| compound | symmetry | functional | result |
|---|---|---|---|
| Y2ZrIn3 | P4/mmm | r2SCAN meta-GGA | electrons per atom (filled shells, Y 4d) 2.1; band centre from the Fermi level (filled shells, Y 4d) -1.81 eV; electrons per atom (filled shells, Zr 4d) 3.1; band centre from the Fermi level (filled shells, Zr 4d) -1.52 eV; electrons per atom (filled shells, In 5s) 1.1; band centre from the Fermi level (filled shells, In 5s) -5.87 eV |
| C16H16N4O | P-1 | r2SCAN+rVV10 | electrons per atom (filled shells, C 2p) 2.7; band centre from the valence band top (filled shells, C 2p) -5.88 eV; electrons per atom (filled shells, H 1s) 0.7; band centre from the valence band top (filled shells, H 1s) -6.82 eV; electrons per atom (filled shells, O 2p) 4.7; band centre from the valence band top (filled shells, O 2p) -4.08 eV |
| ZrIr4Si2 | Pnma | r2SCAN meta-GGA | electrons per atom (filled shells, Zr 4d) 3.0; band centre from the Fermi level (filled shells, Zr 4d) -3.45 eV; electrons per atom (filled shells, Ir 5d) 8.1; band centre from the Fermi level (filled shells, Ir 5d) -3.69 eV; electrons per atom (filled shells, Si 3p) 2.8; band centre from the Fermi level (filled shells, Si 3p) -5.46 eV |
| RbMg4Sb2As | P4/mmm | r2SCAN+rVV10 | electrons per atom (filled shells, As 4s) 1.8; band centre from the valence band top (filled shells, As 4s) -10.85 eV; electrons per atom (filled shells, As 4p) 5.0; band centre from the valence band top (filled shells, As 4p) -2.84 eV |